First-principles data

Formula	Space group	Method	Shortest Pd–Te bond length [Å]	Shortest Mn–Te bond length [Å]
MnPdTe₂	R3m, rhombohedral	r2SCAN+rVV10	2.66	2.67